First-principles data

At the mBEEF level, I replacing Te (I_Te) in monoclinic Hg₃STe₂ (#5) (1 out of 8) shows a computed widest DOS gap near the Fermi level EF of 0.364 eV and a computed gap between the highest occupied and lowest unoccupied levels of 0.000 eV.

According to HSE06, Sn replacing Al (Sn_Al) (site 1 of 2) in tetragonal GaAl₃As₄ (#121) (1 out of 15) (remark: doubtful: it includes the strain energy of another functional's geometry) has a ΔE_sub of 2.3 eV.